Computed values

compound, symmetry, system, functional, remark, result
"alpha-cristobalite SiO2 (101) surface, single silanol coverage 4.9 /nm²", -, "reaction O-SiMe2(NMe2)* + MeOH → O-SiMe2(OMe)* + HNMe2 (co-reactant's ligand exchange; following O-H* + SiMe2(NMe2)2 → O-SiMe2(NMe2)* + HNMe2; the grafted Si is bonded to one O of the surface), cell cross-section 1.63 nm² parallel to the surface", transition-state theory on RPBE//r2SCAN+rVV10, r2SCAN+rVV10 missed its lab check on barriers; a higher saddle may lie on the way, "log10 of the rate constant of crossing the barrier in s⁻¹ (from the adsorbed state, 100 °C) -7.9; log10 of the rate constant of crossing the barrier in s⁻¹ (from the adsorbed state, 200 °C) -3.5; log10 of the rate constant of crossing the barrier in s⁻¹ (from the adsorbed state, 300 °C) -0.7; log10 of the rate constant of crossing the barrier in s⁻¹ (from the adsorbed state, 400 °C) 1.3"
a-Si3N4 surface bearing 4.3 NH2 groups and 4.3 NH groups per nm², -, "reaction [C5H7O2]* + Ru(dmpd)2 → dmpd* + [C5H7O2]Ru(dmpd) (Ru(dmpd)2 = bis(2,4-dimethylpentadienyl)ruthenium) at a full inhibitor layer of acetylacetone (enol) (bound by Hacac + NH2* → C5H7O2* + NH3; 3.4 per nm²), 10 Pa gas pressure, 1.16 nm² cell", transition-state theory on rev-vdW-DF2//r2SCAN+rVV10, "not checked against measurements; from a constrained structure, not a true saddle; its edge-sharing tetrahedra may be unusually reactive; one patch of a glass that a learned potential made; the final products' energy is unknown; the slab has a lower form; with estimated vibrations", "log10 of the net rate per site in s⁻¹, ignoring competing reactions (150 °C) -88.5; log10 of the net rate per site in s⁻¹, ignoring competing reactions (250 °C) -72.0; log10 of the net rate per site in s⁻¹, ignoring competing reactions (350 °C) -60.8"
amorphous InGaZnO4, -, "Ga atom (bonded to 5 O; 3.99 Å from the defect) at an O vacancy holding one H (charge -1; as H on metal; the missing O was bonded to 3 In and 1 Zn; nearest metals Zn at 1.7 Å, In at 2.0 Å, In at 2.3 Å, In at 2.3 Å and Zn at 3.0 Å)", HSE06 on r2SCAN geometries, "such values missed their lab check; a learned potential made the glass; it may ionize in a larger cell; metals trap two of the electrons, and in HSE06 such forms are almost never as stable as charge +1", quadrupole coupling C_Q of ⁷¹Ga 11.8 MHz
TaSi2(10-12) slab with one N atom substituted at the Ta site 4.2 Å below its Si-terminated surface, -, N moves off-site on relaxation, rev-vdW-DF2, this method missed its lab check on pure metals, "substitution energy (N taken from gaseous NH3 minus 3/2 H2, Ta returned to solid Ta) 4.77 eV"
B3 aluminium arsenide, -, "Ta_Al, neutral defect with 2 unpaired electrons", r2SCAN + T-matrix, not checked against measurements; leaves out scattering by the defect's spin or reorientation, resonant phonon-scattering frequency 1.8 THz
gas-phase reaction SiH3(NEt2) + H2O → SiH3(OH) + HNEt2, -, -, PBE0-D3(BJ), -, magnitude of the transition state's imaginary frequency 1125 cm-1; O-H distance in the transition state (breaking bond) 1.245 Å; Si-N distance in the transition state (breaking bond) 1.866 Å; N-H distance in the transition state (forming bond) 1.244 Å; Si-O distance in the transition state (forming bond) 2.101 Å
gaseous AlBr3(NHMe2), -, name: tribromo(dimethylamine)aluminium, binary-encounter-Bethe (BEB) theory on Hartree-Fock orbitals with an ωB97M-V threshold, not checked against measurements, "electron-impact ionization rate coefficient (Maxwellian electrons, kT = 2 eV) 5.8e-16 m³/s; electron-impact ionization rate coefficient (Maxwellian electrons, kT = 3 eV) 5e-15 m³/s; electron-impact ionization rate coefficient (Maxwellian electrons, kT = 5 eV) 3.2e-14 m³/s; electron-impact ionization rate coefficient (Maxwellian electrons, kT = 10 eV) 1.6e-13 m³/s"
gas-phase reaction Ir(acac)3 + NH3 → Ir(NH2)(acac)2 + Hacac, -, acac: acetylacetonato, PBE0-D3(BJ), not checked against measurements, reaction enthalpy at 298 K 131.3 kJ/mol; reaction entropy at 298 K and 1 bar 67 J/(mol K)
bare molybdenum(110), -, "Mo(C6H6)2 adsorbed on a full inhibitor layer of acetic acid (bound by AcOH → C2H3O* + O* + ½ H2; 3.9 per nm²), cell footprint 1.54 nm²", r2SCAN+rVV10, -, shortest distance from the molecule's H to an inhibitor's O 2.25 Å; height of the precursor's Mo above the undisturbed layer's top heavy atom 2.2 Å; net Bader charge of the adsorbed molecule 0.38 e
Ru (elemental ruthenium), P63/mmc, "relaxed [2-1-10] tensile loading at a fixed hydrostatic pressure of −2 GPa, stress and strain measured from equilibrium at that pressure", DFT (r2SCAN), -, strain enthalpy (at 1% tensile strain) 2.0 meV/atom; strain enthalpy (at 2.5% tensile strain) 12.0 meV/atom; strain enthalpy (at 5% tensile strain) 44.7 meV/atom; strain enthalpy (at 7.5% tensile strain) 92.1 meV/atom; strain enthalpy (at 10% tensile strain) 148.6 meV/atom; strain enthalpy (at 12.5% tensile strain) 208.5 meV/atom
wurtzite Al0.75Sc0.25N co-doped with Zn (4.17% of cation sites) and Si (4.17% of cation sites), -, "cell and ions relaxed to zero stress, single Al32Sc12Si2Zn2N48 SQS cell", DFT (r2SCAN), -, static permittivity perpendicular to c (at fixed strain) 9.29; static permittivity along c (at fixed strain) 12.24
Pb3Zr5Si, P63/mcm, relaxed using the r2SCAN functional, LAK, -, ballistic conductance per area (across the (0001) plane) 0.394 ×10¹⁵ S/m²; ballistic conductance per area (across the (10-10) plane) 0.262 ×10¹⁵ S/m²; ballistic conductance per area (across the (11-20) plane) 0.267 ×10¹⁵ S/m²; ballistic conductance per area (across the (10-11) plane) 0.368 ×10¹⁵ S/m²
gas-phase formation of WCl5I and AlClI2 from WCl6 and AlI3 via ligand exchange, -, -, ωB97X-D3(BJ), -, W-Cl distance (reacting bond in the first reactant) 2.27 Å; W-Cl Mayer bond order (reacting bond in the first reactant) 1.17; Hirshfeld charge on the W in the first reactant 0.57 e; Al-I distance (reacting bond in the second reactant) 2.43 Å; Al-I Mayer bond order (reacting bond in the second reactant) 1.29; Hirshfeld charge on the Al in the second reactant 0.35 e
the gas-phase reaction InMe2(iPr) → InMe2 + iPr, -, -, ωB97M-V//PBE0-D3(BJ), not checked against measurements, bond dissociation enthalpy at 298 K 225.9 kJ/mol; Gibbs energy of reaction at 298 K and 1 bar 174 kJ/mol; Gibbs energy of reaction at 500 K and 1 bar 138 kJ/mol; Gibbs energy of reaction at 700 K and 1 bar 102 kJ/mol
"H-covered Pd(111) at a coverage of 22.9 H atoms/nm², starting from the clean surface", -, "reaction 1/2 H2(g) → H(surface), simulation cell with a 0.79 nm² cross-section parallel to the surface", r2SCAN+rVV10, this method missed its lab check; its electronic state is in doubt; r2SCAN+rVV10's magnetism here may be an artefact, mean reaction energy (from zero up to this coverage) -0.42 eV; mean reaction energy (from 15.3 per nm² up to this coverage) -0.12 eV
"Ge(100)-(2×1), with one OH and one H on each dimer, and every OH on the same side of the row", -, "band of the Hf-O stretch of O bonded to Ge and Hf (mixed with the Ge-O stretch of O bonded to Ge and Hf; one mode per cell) at the reacting site after the step O-H* + HfCl4 → O-HfCl3* + HCl, 1.3 nm² cell", DFT-PBEsol, the product may have lower forms, harmonic wavenumber 776 cm-1
"(001) face of silicon (2×1 structure, rest of the surface covered with H)", -, "band of the bend of SiH bonded to two Si (mixed with the bend of H bonded to two Si; the lower in wavenumber of 2 such; one mode per cell) at the reacting site after the step Cl* + H* → HCl(g) (with both atoms from the first of two neighbouring top atoms that aren't dimerised (SiH-Cl and SiH-H); each site atom also has an outer H), cell covering 2.4 square nanometres", rev-vdW-DF2, the product may have lower forms, harmonic wavenumber 450 cm-1
hydroxylated m-ZrO2(-111) with 4.5 bridging OH/nm², -, "reaction O-H* + Ru(tmm)(CO)3 → O-Ru(CO)3(tmm·H)* (Ru(tmm)(CO)3 = tricarbonyl(trimethylenemethane)ruthenium) at a full inhibitor layer of butanal (bound by butanal + H* → C4H9O*; 3.0 per nm²), 10 Pa gas pressure, 1.33 nm² cell", transition-state theory on optB88-vdW//r2SCAN+rVV10, "not checked against measurements; from a constrained structure, not a true saddle; the product can fall back, so it assumes a further step that takes 1 s; the true top may be higher; with estimated vibrations", "log10 of the net rate per site in s⁻¹, ignoring competing reactions (150 °C) -21.9; log10 of the net rate per site in s⁻¹, ignoring competing reactions (250 °C) -20.3; log10 of the net rate per site in s⁻¹, ignoring competing reactions (350 °C) -19.2"
saddle point for H migration into the Rh(111) surface, -, "H coverage 1.8 atoms/nm², between the most stable surface site and the most stable subsurface site up to 2.15 Å deep", rev-vdW-DF2, -, largest displacement of a host atom 0.14 Å; strain energy of the host lattice 0.24 eV
gas-phase reaction BH2I → BI + H2, -, -, transition-state theory on ωB97M-V//PBE0-D3(BJ) with Lindemann falloff, this method missed its lab check on main-group rates, "log10 of the rate constant in s⁻¹ (300 °C, in 100 Pa of N2) -21.5"
gas-phase reaction [Nb(NMe2)5]2 → 2 Nb(NMe2)5, -, -, ωB97M-V//PBE0-D3(BJ), not checked against measurements; the dimer is a loose pair, dissociation enthalpy at 298 K 34.1 kJ/mol; Gibbs energy of reaction at 298 K and 1 bar -27 kJ/mol; Gibbs energy of reaction at 500 K and 1 bar -73 kJ/mol; Gibbs energy of reaction at 700 K and 1 bar -117 kJ/mol
Mo3Si (trimolybdenum silicide), Pm-3n, silicon-on-molybdenum-site plus molybdenum monovacancy pair, DFT-PBEsol, the same calculation in r2SCAN missed its lab check on diffusion in compounds, "migration barrier 1.66 eV; activation energy of diffusion, formation plus migration (stoichiometric crystal at 300 °C) 5.47 eV"
Pd_6 cluster on the clean W-terminated WC(0001) surface, -, "most stable configuration found, no reaction with the surface", DFT-PBEsol, "the same calculation in r2SCAN+rVV10 missed its lab check; a larger cell may hold a lower, longer shape", binding energy per atom against isolated adatoms (positive if bound) 0.19 eV; energy to detach one atom as an isolated adatom 0.35 eV; energy per atom relative to the bulk metal -0.65 eV; binding energy per atom against free atoms (positive if bound) 5.09 eV; energy to split into adsorbed clusters of 4 and 2 atoms 0.58 eV; energy to split into adsorbed clusters of 3 and 3 atoms 0.53 eV
unsupported slab model of β-Ga2O3(-201) built from 6 cation layers of the C2/m crystal, -, "indexed on a 12.2 × 3.0 × 5.8 Å cell, 2×1 cell, with 1 × (O replaced by 2 F) on each face per 45 Å² cell", r2SCAN+rVV10, not checked against measurements, "mean cation Bader charge in cation layer 1 (counted from the surface, mean of both faces) 1.97 e; mean cation Bader charge in cation layer 2 (counted from the surface, mean of both faces) 1.95 e; mean cation Bader charge in cation layer 3 (counted from the surface, mean of both faces) 1.95 e"
2H-MoTe2 (space group P63/mmc) with Nb replacing 3.12% of the Mo atoms (4.1×10²⁰ cm⁻³), -, "layered bulk crystal, periodic neutral dopants, pristine r2SCAN+rVV10 cell, no SOC", TASK on r2SCAN+rVV10 geometries, not checked against measurements, number of free holes per dopant 1
4H-carborundum, -, "B_C-O_i complex, 4H polytype, charge +1, on the C site with 4 Si at 1.89 Å, atom: O with 1 B at 1.38 Å and 2 Si at 1.75 to 1.76 Å, part of the defect", DFT (r2SCAN), -, Bader charge of O (ground state) -1.74 e
"freestanding Hf0.5Zr0.5O2 membrane with (011) faces and 5 cation layers, derived from the centrosymmetric Pbcn polymorph", -, "Miller indices referred to a 4.9 × 5.7 × 5.2 Å cell, alternating Hf and Zr planes, clean surface", r2SCAN+rVV10, not checked against measurements; it may have no barrier to the lower form; only metastable, surface stress along the cell's 4.95 Å edge (positive if tensile) 0.45 N/m; surface stress perpendicular to the cell's 4.95 Å edge (positive if tensile) -0.13 N/m; magnitude of the shear surface stress along the cell's 4.95 Å edge 0.05 N/m
gaseous InH3(py), -, name: trihydrido(pyridine)indium, ωB97X-D3(BJ), -, In-H distance (center to ligand) 1.736 Å; In-N distance 2.344 Å; smallest H-In-H angle 118 degrees; largest H-In-H angle 119 degrees; smallest H-In-N angle 95 degrees; largest H-In-N angle 98 degrees
SiCl4 adsorbed on Si-terminated PtSi(011) (axes b < a < c) precovered with 15.8 Si per nm², -, 1.58 nm² cell, optB88-vdW//rev-vdW-DF2, the same calculation in rev-vdW-DF2 missed its lab check on clean surfaces; the search may have missed a lower arrangement of the layer, adsorption energy (negative if bound) -0.56 eV; change in adsorption energy from the clean surface (positive if weaker) -0.05 eV
gaseous FeS⁺, -, "sextet, cation of: iron monosulfide", B2GP-PLYP-D3(BJ)//ωB97X-D3(BJ), "the quartet is spin-contaminated, so the true gap may differ much; a ground state's spin is unsure", electronic energy of the quartet relative to the sextet 0.55 eV
F-43m SiGe host with boron incorporated at 3.12% of the germanium lattice positions (7.3×10²⁰ cm⁻³), -, "atomically ordered alloy, neutral dopants on a regular lattice, r2SCAN cell of the dopant-free crystal, SOC off", HSE06 on r2SCAN geometries, not checked against measurements, Fermi level below the valence band edge (undoped host with as many holes in jellium) 0.295 eV
isolated slab with 8 metal-atom layers built from bulk P21/c HfO2 in the (011) orientation, -, with 1 × (3 O → 2 N) substitution on each surface per 37 Å² cell, r2SCAN+rVV10, not checked against measurements, "mean bond length in cation layer 1 (counted from the surface, mean of both faces) 2.070 Å; mean bond length in cation layer 2 (counted from the surface, mean of both faces) 2.125 Å; mean bond length in cation layer 3 (counted from the surface, mean of both faces) 2.129 Å; mean bond length in cation layer 4 (counted from the surface, mean of both faces) 2.120 Å"